crystal & space group & method & E$_{form}$ [eV atom⁻¹] \\
\hline
AgTl$_2$KCl$_4$ & Imma, no. 74 & r²SCAN+rVV10 & -1.30 \\
MnCuRb$_2$Br$_6$ & I4/mmm, no. 139 & r²SCAN+U+rVV10 & -1.31 \\
Hf$_3$ScS$_6$ & C2/m, no. 12 & r²SCAN & -1.87 \\
Bi$_2$SnAs$_3$ & I4/mmm, no. 139 & r²SCAN+rVV10 & -0.01 \\
C$_{10}$H$_{10}$Cl$_6$N$_2$O$_2$U & P$\bar{1}$, no. 2 & r²SCAN+rVV10 & -0.61 \\
Ag5NpO5 & C2/m & r²SCAN & -1.11 \\
Al$_{14}$Cu$_3$Se$_{24}$ & Cm, no. 8 & r²SCAN & -0.83 \\
ordered Ba$_{0.25}$Sr$_{0.75}$Mg$_2$ & R3m, no. 160 & r²SCAN & -0.10 \\
Ga$_2$InIr & Cmcm, no. 63 & r²SCAN & -0.35 \\
MnCrF4 & P21/c & r²SCAN+U & -2.81 \\
GaMgCaBa & F$\bar{4}$3m, no. 216 & r²SCAN & -0.20 \\
Pt4CuAl3 & I4/mmm & r²SCAN & -0.90 \\
LuSeCl & Pmmn, no. 59 & r²SCAN+rVV10 & -2.32 \\
Rb2HgI4 & P21/m & r²SCAN+rVV10 & -1.14 \\
UTlO$_3$ & Pm$\bar{3}$m, no. 221 & r²SCAN+U & -2.75 \\
Al$_{16}$Pt$_7$Ti$_6$ & Fm$\bar{3}$m, no. 225 & r²SCAN & -0.88 \\
InMn$_4$Nb & F$\bar{4}$3m, no. 216 & r²SCAN & 0.03 \\
In$_2$ZnSe$_3$S & P1, no. 1 & r²SCAN+rVV10 & -0.75 \\
InHfTe2 & P-3m1 & r²SCAN+rVV10 & -0.64 \\
Ru$_2$NiSc$_3$ & P4/mmm, no. 123 & r²SCAN & -0.59 \\
SnZrCl$_6$ & R$\bar{3}$, no. 148 & r²SCAN+rVV10 & -1.79 \\
AuLaSrTe$_3$ & Cmcm, no. 63 & r²SCAN+rVV10 & -1.46 \\
Li3BiMnO6 & C2 & r²SCAN+U & -1.78 \\
Rh$_2$LiSi$_2$ & P4/mbm, no. 127 & r²SCAN & -0.79 \\
ScLa$_3$Na$_4$Te$_8$ & R$\bar{3}$m, no. 166 & r²SCAN+rVV10 & -1.56 \\
Sn$_2$AsSe$_4$ & Cc, no. 9 & r²SCAN+rVV10 & -0.25 \\
V$_5$MgO$_{10}$ & P1, no. 1 & r²SCAN+U & -2.49 \\
SrNi2P3 & P21/c & r²SCAN & -0.75 \\
ordered Hf$_{0.25}$Zr$_{0.5}$Ti$_{0.25}$N & P2/m, no. 10 & r²SCAN & -1.90 \\
HgAgTlF$_6$ & P4$_2$nm, no. 102 & r²SCAN & -1.66 \\
FrIBr$_6$ & C2/m, no. 12 & r²SCAN+rVV10 & -0.51 \\
Au$_2$Pd$_2$Ba$_3$Ge$_4$ & Immm, no. 71 & r²SCAN & -0.72 \\